{"compound": "gas-phase ion-pair formation e⁻ + iPr-fmd → (CH3)2CHNCHNC(CH3)2⁺ + H⁻ + e⁻", "system": "parent molecule: the neutral radical of the N,N'-diisopropylformamidinato ligand", "method": "r²SCAN-D4//ωB97X-D3(BJ)", "remark": "not checked against measurements", "thermochemical onset at 0 K [eV]": 8.65}
{"compound": "the gas-phase dissociative ionization e⁻ + SH(OEt) → SH⁺ + OEt + 2 e⁻", "method": "B2GP-PLYP-D3(BJ)//ωB97X-D3(BJ)", "remark": "not checked against measurements; a structure keeps a stray imaginary mode", "thermochemical onset at 0 K [eV]": 12.76}
{"compound": "electron-induced cleavage of a free SnO(OH)2 molecule into neutral SnO(OH), the OH⁺ fragment ion and 2 outgoing electrons", "method": "PBE0-D3(BJ)//ωB97X-D3(BJ)", "remark": "not checked against measurements", "thermochemical onset at 0 K [eV]": 15.74}
{"compound": "dissociative electron ionisation of an isolated ZrS2 molecule giving neutral ZrS, S⁺ and 2 outgoing electrons", "method": "CCSD(T)//ωB97X-D3(BJ)", "remark": "not checked against measurements; a ground state's spin is unsure", "thermochemical onset at 0 K [eV]": 15.32}
{"compound": "gas-phase dissociative ionization e⁻ + WCp(CO) → W(CO) + Cp⁺ + 2 e⁻", "method": "B2GP-PLYP-D3(BJ)//ωB97X-D3(BJ)", "remark": "not checked against measurements; a ground state's spin is unsure", "thermochemical onset at 0 K [eV]": 12.99}
{"compound": "gas-phase dissociative electron attachment e⁻ + InH(OMe) → InH⁻ + OCH3", "method": "ωB97M-V//ωB97X-D3(BJ)", "remark": "not checked against measurements", "thermochemical onset at 0 K [eV]": 1.50}
{"compound": "gas-phase ion-pair formation e⁻ + BiMe2 → BiMe⁺ + CH3⁻ + e⁻", "method": "r²SCAN-D4//ωB97X-D3(BJ)", "remark": "not checked against measurements", "thermochemical onset at 0 K [eV]": 9.34}
{"compound": "gas-phase dissociative ionization e⁻ + GaMe3(SMe2) → GaMe3 + Me2S⁺ + 2 e⁻", "method": "r²SCAN-D4//ωB97X-D3(BJ)", "remark": "not checked against measurements", "thermochemical onset at 0 K [eV]": 8.98}
{"compound": "gas-phase dipolar dissociation e⁻ + RhCl(CO) → RhCl⁻ + CO⁺ + e⁻", "method": "PBE0-D3(BJ)//ωB97X-D3(BJ)", "remark": "not checked against measurements; a ground state's spin is unsure", "thermochemical onset at 0 K [eV]": 14.56}
{"compound": "reaction IrO2Cl2(g) + e⁻ → IrO2Cl⁺(g) + Cl(g) + 2e⁻", "method": "CCSD(T)//ωB97X-D3(BJ)", "remark": "not checked against measurements; some of this molecule's thresholds have a large triples correction", "thermochemical onset at 0 K [eV]": 11.52}
{"compound": "gas-phase ion-pair formation e⁻ + SnMe3(SiH3) → SnMe2(SiH3)⁺ + CH3⁻ + e⁻", "method": "PBE0-D3(BJ)//ωB97X-D3(BJ)", "remark": "not checked against measurements", "thermochemical onset at 0 K [eV]": 9.30}
{"compound": "gas-phase dissociative electron attachment e⁻ + GeMe2F → GeMe2⁻ + F", "method": "r²SCAN-D4//ωB97X-D3(BJ)", "remark": "not checked against measurements", "thermochemical onset at 0 K [eV]": 3.86}
{"compound": "the gas-phase dissociative electron attachment e⁻ + IrOF2 → IrF2⁻ + O", "method": "B2GP-PLYP-D3(BJ)//ωB97X-D3(BJ)", "remark": "not checked against measurements", "thermochemical onset at 0 K [eV]": 1.70}
{"compound": "electron-induced heterolytic cleavage HfBr2 → HfBr⁺ + Br⁻ in the gas phase", "method": "PBE0-D3(BJ)//ωB97X-D3(BJ)", "remark": "not checked against measurements", "thermochemical onset at 0 K [eV]": 8.20}
{"compound": "the gas-phase dissociative ionization e⁻ + NiCl2(thf) → NiCl(thf)⁺ + Cl + 2 e⁻", "system": "thf: tetrahydrofuran", "method": "B2GP-PLYP-D3(BJ)//ωB97X-D3(BJ)", "remark": "not checked against measurements", "thermochemical onset at 0 K [eV]": 10.73}
{"compound": "the gas-phase dissociative electron attachment e⁻ + Zn(CH2Ph)Cl → ZnCl + CH2Ph⁻", "method": "B2GP-PLYP-D3(BJ)//ωB97X-D3(BJ)", "remark": "not checked against measurements", "thermochemical onset at 0 K [eV]": 1.78}
{"compound": "gas-phase dissociative ionization e⁻ + i-C3F7I → i-C3F7 + I⁺ + 2 e⁻", "system": "parent molecule: heptafluoro-2-iodopropane", "method": "PBE0-D3(BJ)//ωB97X-D3(BJ)", "thermochemical onset at 0 K [eV]": 12.38}
{"compound": "dissociative electron ionization of gaseous As(SiH3)2 to SiH3, rearranged As(SiH3)⁺ and 2e⁻", "method": "CCSD(T)//ωB97X-D3(BJ)", "remark": "not checked against measurements", "thermochemical onset at 0 K [eV]": 10.96}
{"compound": "the gas-phase dissociative ionization e⁻ + CoCl2(PMe3) → CoCl(PMe3)⁺ + Cl + 2 e⁻", "method": "ωB97M-V//ωB97X-D3(BJ)", "remark": "not checked against measurements", "thermochemical onset at 0 K [eV]": 10.64}
{"compound": "gas-phase ion-pair formation e⁻ + MoO(NMe2) → Mo(NMe2)⁺ + O⁻ + e⁻", "method": "r²SCAN-D4//ωB97X-D3(BJ)", "remark": "not checked against measurements", "thermochemical onset at 0 K [eV]": 11.35}
{"compound": "the gas-phase dissociative ionization e⁻ + IrHCl3 → IrCl3⁺ + H + 2 e⁻", "method": "B2GP-PLYP-D3(BJ)//ωB97X-D3(BJ)", "remark": "not checked against measurements; a ground state's spin is unsure", "thermochemical onset at 0 K [eV]": 11.90}
{"compound": "the gas-phase dissociative ionization e⁻ + SiCl2Br → SiCl2 + Br⁺ + 2 e⁻", "method": "ωB97M-V//ωB97X-D3(BJ)", "remark": "not checked against measurements", "thermochemical onset at 0 K [eV]": 13.65}
{"compound": "gas-phase dissociative electron attachment e⁻ + SiCpF3 → SiF3 + Cp⁻", "method": "r²SCAN-D4//ωB97X-D3(BJ)", "remark": "not checked against measurements", "thermochemical onset at 0 K [eV]": 1.54}
{"compound": "reaction SiBr3I(g) + e⁻ → SiBr3⁺(g) + I(g) + 2e⁻", "method": "B2GP-PLYP-D3(BJ)//ωB97X-D3(BJ)", "remark": "not checked against measurements", "thermochemical onset at 0 K [eV]": 10.51}